DFT results

Task: estimate the PBEsol result for La₆GeTe₃S₂ (#12).
Answer: bulk elastic modulus 68 GPa

Q: What does r2SCAN give for CrGe₂ (#62)?
A: The bulk elastic modulus is 156 GPa.

Q: What does PBEsol give for RhPdNiAl (#216)?
A: The bulk elastic modulus is 207 GPa.

Q: What does MACE-MPA-0 (machine-learned potential) give for ferrous tantalate (FeTa₂O₆) (#12)?
A: The bulk elastic modulus is 104 GPa.

Q: What does MACE-MPA-0 (machine-learned potential) give for ScHfRuCo (#216)?
A: The bulk elastic modulus is 155 GPa.

Task: estimate the SevenNet-0 (machine-learned potential) result for NdSc₃O₈ (#8).
Answer: bulk elastic modulus 128 GPa

Q: What does PET-MAD-S 1.6 (machine-learned potential) give for La₈SiGe₇ (#8)?
A: The bulk elastic modulus is 56 GPa.

Q: What does PET-OMat-S (machine-learned potential) give for BaNi2Ge (P63/mmc)?
A: The bulk elastic modulus is 64 GPa.

Task: estimate the PET-OMat-S (machine-learned potential) result for Ni₆Co₂CuIn₆ (#148).
Answer: bulk elastic modulus 107 GPa

Q: What does PBEsol give for Zr3Te2Se (Cmcm)?
A: The bulk elastic modulus is 111 GPa.

Q: What does SevenNet-l3i5 (machine-learned potential) give for Fe2SnPb3 (Fmm2)?
A: The bulk elastic modulus is 81 GPa.

Q: What does PBEsol give for InPd₄Sb₃ (#44)?
A: The bulk elastic modulus is 122 GPa.

Q: What does MACE-MPA-0 (machine-learned potential) give for LaY₄ (#166)?
A: The bulk elastic modulus is 39 GPa.

Q: What does PBEsol give for ScNbCo₂Sb₂ (#31)?
A: The bulk elastic modulus is 147 GPa.

Task: estimate the PBEsol result for VNi₈ (#139).
Answer: bulk elastic modulus 237 GPa

Q: What does MACE-MPA-0 (machine-learned potential) give for Cs₃K₂LiBi₂ (#166)?
A: The bulk elastic modulus is 12 GPa.

Task: estimate the MACE-MPA-0 (machine-learned potential) result for NiAg₂CuIr₃ (#8).
Answer: bulk elastic modulus 196 GPa

Q: What does PET-OMat-S (machine-learned potential) give for KMg₂Zn₂Bi₃ (#166)?
A: The bulk elastic modulus is 23 GPa.

Task: estimate the PBEsol result for Mg₂Cd₅HgTe₈ (#8).
Answer: bulk elastic modulus 40 GPa

Q: What does PET-OMat-S (machine-learned potential) give for Pd₁₀ZnCuBi₂ (#139)?
A: The bulk elastic modulus is 125 GPa.

Q: What does PET-OMAD-S (machine-learned potential) give for NaTlCl₄ (#88)?
A: The bulk elastic modulus is 17 GPa.

Q: What does SevenNet-0 (machine-learned potential) give for RbAgI₂ (#119)?
A: The bulk elastic modulus is 13 GPa.

Q: What does PBEsol give for Mg₄La₂PtCu (#38)?
A: The bulk elastic modulus is 58 GPa.

Q: What does SevenNet-l3i5 (machine-learned potential) give for Rh₈Cu (#139)?
A: The bulk elastic modulus is 243 GPa.

Task: estimate the PET-OMat-S (machine-learned potential) result for TiCoGe (#62).
Answer: bulk elastic modulus 156 GPa

Task: estimate the PBEsol result for InAlPSb (#156).
Answer: bulk elastic modulus 59 GPa

Q: What does SevenNet-0 (machine-learned potential) give for Ru₅Ni₃ (#187)?
A: The bulk elastic modulus is 260 GPa.

Q: What does PET-OMat-S (machine-learned potential) give for Hf₃Ni₂Ge₄ (#12)?
A: The bulk elastic modulus is 140 GPa.

Q: What does PET-OMat-S (machine-learned potential) give for Ta₄Nb₄Co (#139)?
A: The bulk elastic modulus is 184 GPa.

Q: What does PBEsol give for AgCuZn₂ (#119)?
A: The bulk elastic modulus is 123 GPa.

Task: estimate the PBEsol result for Ba₂Pd₆CuP (#166).
Answer: bulk elastic modulus 100 GPa

Task: estimate the PBEsol result for Pd₃Se (#63).
Answer: bulk elastic modulus 134 GPa